Q: What does HSE06 give for neutral antisite Ga on the Ti sublattice (Ga_{Ti}) in Ga1 Ti2 Zn1 [P4/mmm, #123] (32-atom supercell)?
A: The density of states within about 0.4 eV of the Fermi level is 0.551 states/eV per atom.

Q: What does PBEsol give for Pt at the Ag position (Pt_{Ag}) in wurtz-stannite AgCd₂GaS₄ (site fraction 1/4)?
A: The net spin moment of the cell is 1 μB and the largest spin moment on one atom is 0.384 μB.

Q: What does r2SCAN give for Cl2 O1 Pd2 [I4₁/amd, #141]?
A: The volume is 20.0 Å³/atom.

Task: estimate the PET-OMat-S (machine-learned potential) result for N substituting for C (next to 3 Nb and 3 Zr) in ZrNb3Al2C2 [P3m1] (1 in 8).
Answer: substitution energy -1.41 eV

Task: estimate the r2SCAN+SOC result for the (11-20) surface of IrF3 [R-3c] (7.4 Å film).
Answer: electron affinity 6.26 eV

Q: What does r2SCAN give for neutral antisite Pt on the Co sublattice (Pt_{Co}) in Co2 Pt1 Y5 [Fmmm, #69] (32-atom host supercell, chemical potentials taken from the elemental phases)?
A: The defect formation energy is -2.52 eV.

Task: estimate the MACE-MPA-0 (machine-learned potential) result for Hf substituting for Zr (site 3 of 5) in ScZr12Zn3 [P4/mmm] (1 in 24).
Answer: substitution energy 0.11 eV

Q: What does PBEsol+D3 give for α-Ga₂O₃ (0001) [R-3c, #167] (d_slab = 4.5 Å)?
A: The ionization energy is 6.09 eV.

Q: What does r2SCAN give for Ga1 In3 P1 Sb3 [Cm, #8]?
A: The volume is 30.9 Å³/atom.

Task: estimate the WC result for a slab cut parallel to the (0001) plane of Ir (approx. thickness 13 Å, Pt instead of the outermost Ir).
Answer: work function 5.64 eV

Task: estimate the r2SCAN result for an atomically thin sheet of Mg1 O2 Sn1 [Pmm2, #25] (2 layers thick) (remark: doubtful).
Answer: electron affinity 2.01 eV

Task: estimate the PBEsol result for Cu1 P1 Se1 (001) [Pnma, #62] (d_slab = 8.0 Å).
Answer: calculated band gap 0.00 eV

Task: estimate the r2SCAN result for Hf2 Ru1 Si2 (100) [P4/mbm, #127] (d_slab = 15.6 Å).
Answer: density of states within about 0.2 eV of the Fermi level 0.488 states/eV per atom

Task: estimate the PBEsol result for Mo4 Si3 W1 (101) [I4/mcm, #140] (d_slab = 6.6 Å).
Answer: surface energy 2.61 J/m2

Task: estimate the r2SCAN result for Sb at the Sn position (Sb_{Sn}) in Pb1 S2 Sn1 [P-1, #2] (site fraction 1/8) (remark: doubtful: the cells may differ in a second way, such as a distortion that only some of them made, so their differences needn't come from the stated change).
Answer: lattice constant a 4.227 Å, lattice constant b 7.375 Å, lattice constant c 7.179 Å, mean distance from the doped site to its 6 nearest neighbours 2.877 Å and change in volume per atom 2.989 %

Task: estimate the PBEsol result for a slab cut parallel to the (100) plane of Ag1 Pd4 Sn1 (around 8 Å in thickness, indices relative to the ordered structure's axes).
Answer: work function 4.57 eV

Q: What does TPSS give for a neutral Be vacancy (V_{Be}) in Be1 Cd1 Se2 [P-4m2, #115] (32-atom host supercell, chemical potentials taken from the elemental phases) (remark: doubtful: it includes the strain energy of another functional's geometry)?
A: The defect formation energy is 3.10 eV.

Task: estimate the r2SCAN+SOC result for Nb4 Ru1 (110) [C2/m, #12] (d_slab = 12.7 Å).
Answer: density of states within about 0.2 eV of the Fermi level 0.975 states/eV per atom

Q: What does r2SCAN give for Ni1 Si2 Ti1 V2 [R-3m, #166]?
A: The lattice constant a is 3.726 Å and the lattice constant c is 23.23 Å.

Task: estimate the PBEsol result for Cd at the Si position (Cd_{Si}) in CsCl-type RuSi (site fraction 1/16).
Answer: density of states within about 0.4 eV of the Fermi level 0.186 states/eV per atom

Q: What does vdW-DF-cx give for vanadium at the Zr position in Se4 Te1 Zr1 [P2/m, #10] (site fraction 1/4)?
A: The net spin moment of the cell is 1 μB and the largest spin moment on one atom is 1.294 μB.

Task: estimate the r2SCAN result for Gd1 Pt2 Si2 (100) [P4/nmm, #129] (d_slab = 6.3 Å).
Answer: density of states within about 0.2 eV of the Fermi level 0.603 states/eV per atom, spin polarisation near the Fermi level -1.82 % and largest spin moment on one atom 6.869 μB

Q: What does LDA give for Ca1 Sb2 Zn2 (10-11) [P-3m1, #164] (d_slab = 13.6 Å)?
A: The ionization energy is 4.09 eV.

Q: What does PBEsol give for K2 Na1 Nb1 Se4 [I-42m, #121]?
A: The lowest optical phonon at the zone centre (negative if imaginary) is 60.17 cm⁻¹.